SiC (F-43m, cubic), substitutional Sc on the Si site at the Si core of a Lomer dislocation, Burgers vector 1/2⟨110⟩, line along ⟨110⟩, glide plane (001), core structure: 5/7 ring, one defect per 12.3 Å of line / DFT (r2SCAN) (remark: the crystal between the cell's cores is strongly sheared) / nearest-neighbor distance of Sc at the dislocation core, charge state -1 2.15 angstrom / Löwdin Q(Sc), core site, charge state -1 1.10 e / core-centre distance of the minimum-energy site, charge -1 1.8 angstrom / excess Voronoi cell volume in the defect-free core at its preferred segregation site (charge state -1) 14.5 %
GaN (P63mc, hexagonal), Sc_Ga at the perfect basal screw dislocation, Burgers vector 1/3⟨11-20⟩, line along ⟨11-20⟩, core structure: shuffle set, in the middle of a six-membered ring, one defect per 12.7 Å of line / DFT (r2SCAN) / d_NN(Sc), bulk, q = 0 2.06 angstrom / Lowdin charge of Sc, bulk defect in charge state 0 1.21 e / defect-induced volume change upon relaxation in the bulk, charge 0 5.7 Å³